## platinum digermanide (Pnnm), on the lattice of PtSi2
r²SCAN results
average nearest-neighbour interatomic distance: 2.407 Å
⟨d⟩ from the Ge site to its 6 NNs: 2.573 Å

## TaNb5 (C2/m)
PBEsol results
lowest zone-center optical phonon frequency (negative if imaginary): 103.4 1/cm

## BaAg₂S₂ (I4/mmm)
r²SCAN results
remark: doubtful: the result may have an error that comes from the set-up or the analysis
mean linear expansion coefficient α at 300 K: 23.28 10⁻⁶/K
linear expansion coefficient α_∥c at 300 K: 16.09 10⁻⁶/K

## LuInB₂O₆ (R-3)
PBEsol results
average volume per atom: 11 Å³ per atom